Computed values

Task: estimate the r2SCAN result for bcc Mo bicrystal containing interstitial O at an asymmetric Σ75 boundary, (3 -4 0)∥(2 -11 10), misoriented by 52.2° (number 88 of 142 candidate sites, most stable first, ranked by a machine-learned force field, solute areal density 0.67 nm⁻²) (remark: not checked against measurements).
Answer: segregation energy relative to the most stable bulk Mo site (negative = bound) -0.99 eV

Task: estimate the r2SCAN+rVV10//rev-vdW-DF2 result for the Si-terminated C49-TiSi2(021) slab (cell edges a < c < b) with adsorbed SiHCl2 (remark: the same calculation in rev-vdW-DF2 missed its lab check).
Answer: formation energy E_f with respect to gaseous HCl, SiH4 and H2 -2.65 eV

Q: What does PBEsol on r2SCAN+rVV10 geometries give for a rutile-type TiO2–ZrO2 superlattice with (100) interfaces (2 cation layers alternating with 2, unstressed Pc phase, parent rutile axes) (remark: not checked against measurements)?
A: The a-axis Born effective charge averaged over the Ti atoms is 5.29 e, the mean Ti BEC along b is 5.96 e, the avg. Ti Born effective charge (BEC, cc component) is 5.99 e, the a-axis Born effective charge averaged over the Zr atoms is 6.27 e, the mean Zr BEC along b is 5.71 e and the avg. Zr Born effective charge (BEC, cc component) is 6.49 e.

Task: estimate the r2SCAN+rVV10 result for the reaction [C4H10O2Si]H* + HfCl4 → [C4H10O2Si]HfCl3* + HCl at a full inhibitor layer of butyltrihydroxysilane (bound by Si(nBu)(OH)3 + H* → SiC4H11O2* + H2O; 2.8 per nm²), less one molecule per cell, on a-SiO2 (4.1 OH/nm²) (1.45 nm² surface unit cell) (remark: one patch of a glass that a learned potential made; the slab has a lower form).
Answer: QTAIM charge of the reacting O atom at the transition state -1.50 e, QTAIM charge of the reacting H atom at the transition state 0.46 e, QTAIM charge of the reacting Hf atom at the transition state 2.55 e and QTAIM charge of the reacting Cl atom at the transition state -0.48 e

Task: estimate the r2SCAN+rVV10 result for COS/m-HfO2(-111) (clean surface) (undissociated, 0.76 molecules/nm²).
Answer: surface preparation energy (distortion to the adsorption geometry) 1.90 eV, E(adsorbate in adsorbed geometry) − E(relaxed free adsorbate) 2.40 eV, interaction energy between the deformed adsorbate and the deformed surface -5.74 eV, Ec^nl contribution to E_ads -0.33 eV, change in zero-point energy upon adsorption 0.07 eV and highest harmonic wavenumber of the adsorbate 1443 cm⁻¹

Task: estimate the LAK on r2SCAN geometries result for 3C-SiC:Ga (F-43m, 1.56% of C sites, [Ga] = 7.6×10²⁰ cm⁻³) (regularly spaced neutral dopants, constrained to the pristine r2SCAN cell, no SO coupling) (remark: not checked against measurements).
Answer: band velocity relative to the undoped band's (corrected for the array's band folding, valence band, at the level that one hole per dopant would reach) 0.87, spectral weight retained by the unfolded valence band at the level one hole per dopant would reach 79 %, share of the band on Ga (valence band, at the level that one hole per dopant would reach) 0.9 % and share of the band on the replaced atom before doping (valence band, at the level that one hole per dopant would reach) 1.1 %

Task: estimate the HSE06 (partly with r2SCAN force constants) + T-matrix and Boltzmann transport result for a silver atom occupying a gallium lattice site in alpha-gallium(III) nitride (defects of charge -2, no scattering by free electrons or holes, mean over crystal directions) (remark: the same calculation in r2SCAN missed its lab check on dopants that give free carriers; the defect's scattering is probably a little low).
Answer: defect concentration for a 10% reduction in lattice thermal conductivity at 300 K 3.1e+18 cm⁻³ and defect concentration for a 50% reduction in lattice thermal conductivity at 300 K 5.6e+19 cm⁻³

Task: estimate the r2SCAN result for an O atom (neighbours Ga at 1.86 Å (which has 3 O), Zn at 2.04 Å (5 O), Zn at 2.05 Å (4 O), Zn at 2.06 Å (5 O); 2.8 Å from the defect) at an O vacancy (charge +1; the missing O was bonded to 2 In and 1 Ga; nearest metals Ga at 1.8 Å, In at 2.4 Å, In at 3.0 Å, Zn at 3.1 Å and In at 3.4 Å) in low-density a-InGaZnO4 (ρ = 5.53 g/cm³) (remark: not checked against measurements; a learned potential made the glass; it may ionize in a larger cell; this form is never the stable one in HSE06).
Answer: isotropic component of the ¹⁷O hyperfine tensor -82.0 MHz, smallest-magnitude principal value of the ¹⁷O hyperfine tensor -68.0 MHz, intermediate-magnitude principal component of the oxygen-17 hyperfine interaction -69.0 MHz and largest-magnitude principal value of the ¹⁷O hyperfine tensor -107 MHz

Q: What does BEEF-vdW on rescaled rev-vdW-DF2 geometries give for one O atom filling a monovacancy 4.5 Å beneath the Pd(111) surface (O moves off-site on relaxation) (remark: the same calculation in rev-vdW-DF2 missed its lab check on pure metals)?
A: The substitution energy ΔE_sub (O reservoir: H2O gas minus H2, Pd reservoir: solid Pd) is 3.31 eV.

Q: What does HSE06 + transition-state theory with a kT/h prefactor give for host-network oxygen near the interface of a-InGaZnO4 covered by a-Al2O3 (3.1 Å into the amorphous Al2O3 from interface 2, total charge +1, reaction: O-H → H on another O, sought towards the channel's middle) (remark: one path at one site in one model; may include a change elsewhere in the stack; the products have a lower arrangement; not checked against measurements)?
A: The base-10 logarithm of the reverse rate constant (s⁻¹) including zero-point energy at 125 °C is 10.8 and the base-10 logarithm of the reverse rate constant (s⁻¹) including zero-point energy at 400 °C is 11.9.

Q: What does HSE06 on r2SCAN geometries give for a Ga atom (neighbours O at 1.83, 1.83 and 1.89 Å; nearest metal Ga at 3.03 Å; 1.91 Å from the defect) with the most spin in its sphere at an O vacancy (charge +1; the missing O was bonded to 3 Ga; nearest metals Ga at 1.8 Å, Ga at 1.9 Å, Ga at 2.5 Å, Zn at 3.1 Å and Ga at 3.4 Å) in gallium zinc oxide (amorphous, 5 Ga per 1 Zn) (remark: a learned potential made the glass; this form is never the stable one in HSE06)?
A: The s-like net spin within the atom's PAW radius is 0.103 electrons, the np↑ − np↓ within the atomic PAW sphere is 0.107 electrons and the local d spin magnetization in the PAW sphere is 0.009 electrons.

Q: What does rev-vdW-DF2 give for the BHCl/Ru(0001) adsorption system?
A: The Bader charge on the adsorbate (net) is -0.23 e, the work-function difference between the surface with and without the adsorbate, one adsorbate per 1.02 nm² is -0.14 eV and the highest harmonic vibrational frequency of the adsorbate is 1687 cm⁻¹.

Task: estimate the LDA result for monoclinic (P21/c) HfO2 with Y on 6.25% of the cation sites, Si on 3.12% of the cation sites and compensating vacancies on 1.56% of the O sites (stress-free, one quasi-random Hf29Y2SiO63 cell) (remark: not checked against measurements).
Answer: calculated VBM–CBM gap (counting any defect levels) 3.91 eV

Task: estimate the ωB97M-V//r2SCAN+rVV10 result for the reaction WOCl4 → WOCl3* + Cl* (with one of the surface's O pulled off it and onto the W in the product's settled form) on a-Al2O3 (7.2 OH/nm²) (1.11 nm² surface unit cell) (remark: not checked against measurements; one patch of a glass that a learned potential made; other bonds change too; the slab has a lower form).
Answer: ΔE, separated reactants → adsorbed products, annealed surface -2.40 eV

Q: What does r2SCAN+rVV10 give for the removal of one surface atom as NiO(g) on O/NiAl(110) with 17.3 O atoms nm⁻² adsorbed on the originally clean surface (surface unit cell of 0.92 nm²) (remark: not checked against measurements; a rebuilt layer, which a real surface needn't reach; an upper bound; r2SCAN+rVV10's magnetism here may be an artefact)?
A: The lowest-energy removal cost among the sites examined, any ligands taken off the surface is 7.39 eV.

Task: estimate the r2SCAN-D4//ωB97X-D3(BJ) result for the gas-phase dissociation Ru(acac)(cod) → Ru(cod) + acac (acac: acetylacetonato, cod: 1,5-cyclooctadiene) (remark: not checked against measurements).
Answer: ΔE_diss(0 K) 4.32 eV

Q: What does HSE06 give for tungsten at an interstitial site in As2Se3 (arsenic selenide) [No. 12] (remark: a lower state may be missing; a charge may not be stable; a further charge may be stable; this method missed its lab check)?
A: The highest stable defect charge state is 5 e and the lowest thermodynamically stable charge state is -2 e.

Q: What does PBEsol ΔSCF on r2SCAN+rVV10 geometries give for a C atom (bonded to H, 2 C and Mn; C-C 1.42 to 1.43 Å, C-Mn 2.14 Å; one of 2 alike) of gaseous tricarbonyl(methylcyclopentadienyl)manganese (Mn(MeCp)(CO)3) (isolated molecular species) (remark: its lab check passed, but lacked some of these elements)?
A: The C 1s core ionization energy (vacuum-level reference, calibrated using one measured peak) is 290.87 eV and the ΔBE(C 1s) vs. gas-phase CH4 (reference C bonded to 4 H) is 0.03 eV.

Q: What does DD-RSH-CAM give for interstitial Cl in zinc-blende GaSb [F-43m] (remark: an unsure finite-size correction; a lower state may be missing; not converged with the cell's size; spin-orbit coupling matters here, and is left out; this method missed its lab check)?
A: The (+/-) transition level above the valence band is 0.40 eV and the (+/-) transition level below the conduction band is 0.61 eV.

Task: estimate the harmonic transition-state theory on rev-vdW-DF2 result for the elementary step CH3N(CH2)CHC(CH2)O* + O* → CH2N(CH2)CHC(CH2)O* + OH* on Cu(111) (remark: this method missed its lab check on barriers).
Answer: log10 of the forward reaction rate per site in s⁻¹ at unit coverages and 200 °C 8.0, log10 of the forward reaction rate per site in s⁻¹ at unit coverages and 300 °C 8.8, log10 of the forward reaction rate per site in s⁻¹ at unit coverages and 400 °C 9.3 and base-10 logarithm of the per-site reverse rate constant in s⁻¹ at 300 °C and unit coverages 9.1

Task: estimate the RPBE//rev-vdW-DF2 result for the SiCl(CH3)3/Ir(111) adsorption system (remark: the same calculation in rev-vdW-DF2 missed its lab check).
Answer: surface binding energy of the adsorbate, Eb (negative if bound) 0.38 eV and formation energy relative to CH4(g), SiH4(g), HCl(g) and H2(g) 0.47 eV

Q: What does HSE06 give for (Sr, Hf)-codoped w-AlN with Sr on 25% and Hf on 25% of cation sites (fully relaxed, single Al24Sr12Hf12N48 SQS) (remark: this method missed its lab check)?
A: The calculated VBM–CBM gap (counting any defect levels) is 2.52 eV.

Q: What does r2SCAN with semicore states give for a Zn atom (bonded to 4 O at 1.91 to 2.15 Å) in amorphous indium gallium zinc oxide with an atomic ratio of In:Ga:Zn = 1:3:6 (melt-quench model no. 2, without defects) (remark: such values missed their lab check; a learned potential made the glass)?
A: The C_Q(⁶⁷Zn) is 50.5 MHz.

Task: estimate the transition-state theory on RPBE//r2SCAN+rVV10 result for the reaction SiH2* → SiH* + H* (decomposition of an adsorbed fragment; the group's H moves to a surface Si atom that is bonded to its site) bridging neighbouring atoms of two dimers in one row (Si and Si) on otherwise clean (2×1)-Si(001) with a lone C atom right below the active site (surface cell area 2.36 nm²) (remark: r2SCAN+rVV10 missed its lab check on barriers; a state with two lone dangling bonds may have a lower, spin-polarized form).
Answer: log₁₀ of the first-order rate constant for barrier crossing at 400 °C, in s⁻¹ 10.1, log₁₀ of the first-order rate constant for barrier crossing at 600 °C, in s⁻¹ 10.7, log₁₀ of the first-order rate constant for barrier crossing at 800 °C, in s⁻¹ 11.1 and log₁₀ of the first-order rate constant for barrier crossing at 1000 °C, in s⁻¹ 11.4